Relaxed structures from a DFT study of one impact of a neutral 25 eV Ar atom on Si(110), with one H on each top Si atom; incident along the normal, on a line that passes 1.30 Å from H 1.2 Å above the top and 1.31 Å from Si at the top

They can include metastable forms, forms that only their symmetry keeps from distorting, and reference structures, such as a clean host or a free molecule. Many lattices were held, and may come from another functional. Learned potentials proposed many of the starting structures, and made any amorphous part.

A slab (48 H and 144 Si atoms), relaxed in r2SCAN with the first 48 atoms held:
192
Lattice="11.531 10.8715 0 -11.531 10.8715 0 0 0 26" pbc="T T F"
H 0 0.874 2
H -1.922 3.203 2
H 1.922 3.203 2
H -3.844 6.309 2
H 0 6.309 2
H 3.844 6.31 2
H -5.766 8.639 2
H -1.922 8.639 2
H 1.922 8.639 2
H 5.766 8.639 2
H -7.687 11.745 2
H -3.844 11.745 2
H 0 11.745 2
H 3.844 11.745 2
H 7.687 11.745 2
H -5.766 14.075 2
H -1.922 14.075 2
H 1.922 14.075 2
H 5.765 14.075 2
H -3.844 17.181 2
H 0 17.181 2
H 3.844 17.181 2
H -1.922 19.51 2
H 1.922 19.51 2
Si 0 0 3.214
Si -1.922 4.077 3.214
Si 1.922 4.077 3.214
Si -3.844 5.436 3.214
Si 0 5.436 3.214
Si 3.844 5.436 3.214
Si -9.609 9.513 3.214
Si -5.766 9.513 3.214
Si -1.922 9.513 3.214
Si 1.922 9.513 3.214
Si 5.766 9.513 3.214
Si 9.609 9.513 3.214
Si -7.687 10.872 3.214
Si -3.844 10.872 3.214
Si 0 10.872 3.214
Si 3.844 10.872 3.214
Si 7.687 10.872 3.214
Si -5.766 14.948 3.214
Si -1.922 14.948 3.214
Si 1.922 14.948 3.214
Si 5.765 14.948 3.214
Si -3.844 16.307 3.214
Si 0 16.307 3.214
Si 3.844 16.307 3.214
Si 0 1.36 5.127
Si -1.922 2.717 5.128
Si 1.922 2.717 5.127
Si -3.843 6.795 5.127
Si 0.001 6.795 5.128
Si 3.844 6.795 5.127
Si -5.765 8.152 5.128
Si -1.922 8.153 5.127
Si 1.923 8.152 5.127
Si 5.766 8.152 5.128
Si -7.687 12.231 5.127
Si -3.843 12.231 5.128
Si 0 12.232 5.127
Si 3.844 12.231 5.127
Si 7.688 12.231 5.128
Si -5.765 13.588 5.127
Si -1.922 13.589 5.128
Si 1.922 13.588 5.127
Si 5.766 13.588 5.127
Si -3.843 17.666 5.127
Si 0.001 17.666 5.128
Si 3.844 17.666 5.127
Si -1.922 19.024 5.127
Si 1.923 19.024 5.127
Si -1.921 4.077 7.048
Si 1.923 4.077 7.047
Si -3.843 5.435 7.048
Si 0.001 5.434 7.048
Si 3.844 5.435 7.048
Si -9.608 9.513 7.046
Si -5.764 9.513 7.047
Si -1.921 9.513 7.046
Si 1.923 9.513 7.046
Si 5.767 9.513 7.047
Si 9.61 9.513 7.046
Si -11.53 10.87 7.045
Si -7.687 10.871 7.047
Si -3.843 10.871 7.048
Si 0.001 10.87 7.045
Si 3.844 10.871 7.047
Si 7.688 10.871 7.048
Si -5.765 14.949 7.047
Si -1.921 14.949 7.048
Si 1.923 14.948 7.047
Si 5.766 14.949 7.047
Si -3.843 16.306 7.048
Si 0.001 16.306 7.048
Si 3.844 16.306 7.048
Si 0.001 1.359 8.966
Si -1.921 2.717 8.968
Si 1.923 2.717 8.967
Si -3.843 6.795 8.966
Si 0.001 6.796 8.966
Si 3.845 6.795 8.967
Si -5.765 8.153 8.967
Si -1.921 8.152 8.964
Si 1.923 8.153 8.966
Si 5.766 8.153 8.967
Si -7.687 12.231 8.966
Si -3.843 12.231 8.968
Si 0.001 12.23 8.966
Si 3.844 12.231 8.966
Si 7.688 12.231 8.968
Si -5.765 13.589 8.967
Si -1.921 13.589 8.968
Si 1.923 13.589 8.967
Si 5.766 13.589 8.967
Si -3.843 17.667 8.966
Si 0.001 17.667 8.966
Si 3.845 17.667 8.967
Si -1.921 19.024 8.964
Si 1.923 19.025 8.966
Si -1.92 4.078 10.888
Si 1.922 4.077 10.887
Si -3.843 5.436 10.887
Si 0.001 5.436 10.887
Si 3.845 5.435 10.887
Si -9.607 9.512 10.887
Si -5.764 9.513 10.888
Si -1.92 9.512 10.884
Si 1.924 9.512 10.887
Si 5.767 9.513 10.888
Si 9.611 9.512 10.884
Si -11.529 10.869 10.886
Si -7.686 10.871 10.886
Si -3.841 10.87 10.888
Si 0.002 10.869 10.886
Si 3.845 10.871 10.886
Si 7.69 10.87 10.888
Si -5.764 14.949 10.888
Si -1.92 14.95 10.888
Si 1.922 14.949 10.887
Si 5.767 14.949 10.888
Si -3.843 16.308 10.887
Si 0.001 16.308 10.887
Si 3.845 16.306 10.887
Si 0.002 1.367 12.795
Si -1.919 2.708 12.797
Si 1.923 2.708 12.797
Si -3.842 6.805 12.798
Si 0.001 6.806 12.796
Si 3.845 6.804 12.796
Si -5.765 8.144 12.798
Si -1.921 8.146 12.795
Si 1.923 8.145 12.797
Si 5.766 8.144 12.798
Si -7.686 12.24 12.796
Si -3.841 12.24 12.798
Si 0.002 12.239 12.795
Si 3.845 12.24 12.796
Si 7.69 12.24 12.798
Si -5.764 13.579 12.798
Si -1.919 13.58 12.797
Si 1.923 13.58 12.797
Si 5.767 13.579 12.798
Si -3.842 17.677 12.798
Si 0.001 17.678 12.796
Si 3.845 17.675 12.796
Si -1.921 19.018 12.795
Si 1.923 19.016 12.798
H 0.003 0.494 14.009
H -1.917 3.58 14.013
H 1.92 3.581 14.012
H -3.84 5.932 14.013
H 0.002 5.93 14.009
H 3.845 5.929 14.01
H -5.767 9.018 14.012
H -1.921 9.027 14.004
H 1.925 9.019 14.011
H 5.764 9.018 14.012
H -7.687 11.364 14.009
H -3.84 11.368 14.013
H 0.003 11.365 14.009
H 3.844 11.364 14.009
H 7.691 11.368 14.013
H -5.763 14.451 14.013
H -1.917 14.452 14.013
H 1.92 14.453 14.012
H 5.768 14.451 14.013
H -3.84 16.804 14.013
H 0.002 16.802 14.009
H 3.845 16.801 14.01
H -1.921 19.898 14.003
H 1.925 19.891 14.011

A slab after an impact (48 H and 144 Si atoms), relaxed in r2SCAN with the first 48 atoms held:
192
Lattice="11.531 10.8715 0 -11.531 10.8715 0 0 0 26" pbc="T T F"
H 0 0.874 2
H -1.922 3.203 2
H 1.922 3.203 2
H -3.844 6.309 2
H 0 6.309 2
H 3.844 6.31 2
H -5.766 8.639 2
H -1.922 8.639 2
H 1.922 8.639 2
H 5.766 8.639 2
H -7.687 11.745 2
H -3.844 11.745 2
H 0 11.745 2
H 3.844 11.745 2
H 7.687 11.745 2
H -5.766 14.075 2
H -1.922 14.075 2
H 1.922 14.075 2
H 5.765 14.075 2
H -3.844 17.181 2
H 0 17.181 2
H 3.844 17.181 2
H -1.922 19.51 2
H 1.922 19.51 2
Si 0 0 3.214
Si -1.922 4.077 3.214
Si 1.922 4.077 3.214
Si -3.844 5.436 3.214
Si 0 5.436 3.214
Si 3.844 5.436 3.214
Si -9.609 9.513 3.214
Si -5.766 9.513 3.214
Si -1.922 9.513 3.214
Si 1.922 9.513 3.214
Si 5.766 9.513 3.214
Si 9.609 9.513 3.214
Si -7.687 10.872 3.214
Si -3.844 10.872 3.214
Si 0 10.872 3.214
Si 3.844 10.872 3.214
Si 7.687 10.872 3.214
Si -5.766 14.948 3.214
Si -1.922 14.948 3.214
Si 1.922 14.948 3.214
Si 5.765 14.948 3.214
Si -3.844 16.307 3.214
Si 0 16.307 3.214
Si 3.844 16.307 3.214
Si -0.005 1.36 5.132
Si -1.924 2.717 5.125
Si 1.921 2.715 5.127
Si -3.842 6.794 5.125
Si -0.002 6.797 5.126
Si 3.841 6.794 5.128
Si -5.766 8.148 5.125
Si -1.922 8.154 5.126
Si 1.922 8.153 5.127
Si 5.763 8.153 5.128
Si -7.683 12.234 5.121
Si -3.839 12.231 5.129
Si 0.002 12.233 5.127
Si 3.841 12.233 5.128
Si 7.686 12.23 5.129
Si -5.76 13.59 5.127
Si -1.92 13.592 5.13
Si 1.921 13.591 5.132
Si 5.763 13.589 5.128
Si -3.843 17.67 5.126
Si -0.001 17.662 5.134
Si 3.844 17.657 5.146
Si -1.921 19.023 5.127
Si 1.923 19.015 5.113
Si -1.92 4.069 7.047
Si 1.914 4.074 7.049
Si -3.841 5.422 7.038
Si -0.004 5.436 7.046
Si 3.84 5.431 7.05
Si -9.611 9.523 7.006
Si -5.751 9.514 7.038
Si -1.919 9.513 7.049
Si 1.923 9.513 7.048
Si 5.762 9.514 7.049
Si -7.68 10.869 7.032
Si 0.003 10.874 7.05
Si 7.69 10.864 7.046
Si -5.76 14.955 7.045
Si 5.759 14.953 7.045
Si -3.842 16.314 7.046
Si 9.61 9.507 7.052
Si -3.836 10.876 7.052
Si 3.84 10.875 7.051
Si 11.528 10.87 7.053
Si -1.926 14.951 7.054
Si 1.919 14.95 7.054
Si -0.003 16.306 7.061
Si 3.834 16.307 7.092
Si -7.677 12.253 8.934
Si 1.899 19.08 8.936
Si 0.006 1.335 8.996
Si -1.913 2.707 8.974
Si 1.917 2.712 8.969
Si -3.824 6.789 8.953
Si 0.004 6.795 8.969
Si 3.839 6.793 8.97
Si -5.733 8.151 8.954
Si -1.915 8.154 8.971
Si 1.923 8.155 8.97
Si 5.757 8.154 8.971
Si -3.852 12.215 8.989
Si -0.005 12.236 8.975
Si 3.84 12.235 8.974
Si 7.694 12.221 8.967
Si -5.756 13.597 8.963
Si -1.935 13.586 8.978
Si 1.918 13.598 8.982
Si 5.774 13.579 8.954
Si -3.85 17.667 8.97
Si 0.001 17.683 8.981
Si 3.841 17.718 9.048
Si -1.929 19.025 8.981
Si -7.713 10.902 10.837
Si -1.916 4.072 10.89
Si 1.919 4.07 10.891
Si -3.832 5.432 10.879
Si 0.003 5.434 10.891
Si 3.836 5.432 10.891
Si -9.632 9.518 10.909
Si -5.826 9.467 10.904
Si -1.928 9.514 10.892
Si 1.915 9.515 10.891
Si 5.746 9.515 10.892
Si 9.58 9.503 10.909
Si -3.862 10.85 10.923
Si -0.008 10.87 10.892
Si 3.831 10.878 10.896
Si 7.672 10.867 10.891
Si -5.774 14.945 10.891
Si 1.885 14.928 10.935
Si 5.796 14.911 10.888
Si -1.928 14.951 10.897
Si -3.856 16.308 10.892
Si -0.011 16.329 10.915
Si 11.483 10.865 10.953
Si 3.844 16.219 10.951
Si -7.953 7.971 11.386
Si -0.018 1.387 12.843
Si -1.939 2.722 12.814
Si 1.915 2.712 12.807
Si -3.783 6.783 12.803
Si 0.011 6.799 12.803
Si 3.825 6.798 12.803
Si -1.894 8.15 12.799
Si 1.919 8.148 12.801
Si 5.73 8.144 12.798
Si -7.704 12.234 12.772
Si -3.852 12.239 12.813
Si -0.028 12.221 12.816
Si 3.838 12.234 12.817
Si 7.692 12.222 12.806
Si -5.779 13.57 12.798
Si -1.936 13.582 12.81
Si 1.9 13.553 12.837
Si 5.772 13.561 12.813
Si -3.895 17.672 12.802
Si -1.992 19.018 12.819
Si -5.732 8.068 12.87
Si -0.193 17.542 12.919
Si 4.161 17.208 13.111
H 1.046 18.277 13.272
H 2.891 17.823 13.624
H -1.969 3.609 14.019
H 1.935 3.59 14.018
H -3.796 5.897 14.007
H 0.006 5.93 14.019
H 3.828 5.931 14.021
H -1.909 9.01 14.021
H 1.918 9.016 14.019
H 5.738 9.012 14.016
H 9.529 9.006 14.043
H -7.704 11.328 13.963
H -0.047 11.339 14.023
H 7.706 11.348 14.019
H -3.851 11.382 14.039
H 3.852 11.355 14.027
H -5.795 14.437 14.016
H -1.936 14.441 14.033
H 1.897 14.433 14.046
H 5.794 14.435 14.024
H -0.459 16.556 14.008
H -3.89 16.802 14.018
H -0.015 0.525 14.065
H -5.832 8.927 14.086
